First-principles data

CAM-B3LYP predicts that TlSe-type KInS<sub>2</sub> [I4/mcm, tetragonal] has a theoretical VBM–CBM gap of 5.98 eV.

HSE06 predicts that rhombohedral CdZn<sub>6</sub>S<sub>7</sub> [R3m, rhombohedral] (+1.8% shear deformation between [11-20] and [0001]) has a theoretical VBM–CBM gap of 2.75 eV.

HSE06+D3 gives orthorhombic BFCl<sub>2</sub> [Cmcm, orthorhombic] (at 3 gigapascals) a theoretical VBM–CBM gap of 6.54 eV.

DD-PBE0 predicts that triclinic Hg<sub>2</sub>PI<sub>2</sub> [P-1, triclinic] has a theoretical VBM–CBM gap of 2.21 eV.

As measured, WS2 (2H, P63/mmc) at ambient pressure has a band gap of 1.35 eV (single crystal, 300 K, indirect, optical absorption). PBE0-1/3 gives 2H-WS2 [P63/mmc] (at 6 GPa) a theoretical VBM–CBM gap of 2.15 eV.

HSE06 gives tetragonal Cs<sub>2</sub>PbCl<sub>2</sub>At<sub>2</sub> [I4/mmm, tetragonal] (at 6 gigapascals) a theoretical VBM–CBM gap of 2.50 eV.

AM05 predicts that hexagonal CsPbSb [P6<sub>3</sub>mc, hexagonal] has a theoretical VBM–CBM gap of 0.50 eV.

GW (G0W0 from r²SCAN) predicts that rhombohedral BeMg<sub>3</sub>TeS<sub>3</sub> [R3m, rhombohedral] has a theoretical VBM–CBM gap of 3.46 eV.

HSE06 predicts that orthorhombic Sc<sub>3</sub>As<sub>2</sub>S [Immm, orthorhombic] (-3% (100) biaxial strain, out-of-plane dimension fixed) has a theoretical VBM–CBM gap of 0.00 eV.

r2SCAN gives tetragonal Zr<sub>3</sub>NbZn<sub>2</sub> [P4/mmm, tetragonal] a theoretical VBM–CBM gap of 0.00 eV.

HSEsol gives monoclinic ordered Ru<sub>3</sub>Zn<sub>2</sub>Si<sub>0.5</sub>Ge<sub>0.5</sub> [C2/m, monoclinic] a theoretical VBM–CBM gap of 0.00 eV.

vdW-DF2 gives orthorhombic MgPb<sub>3</sub>S<sub>2</sub>Se<sub>2</sub> [Pmm2, orthorhombic] a theoretical VBM–CBM gap of 0.64 eV.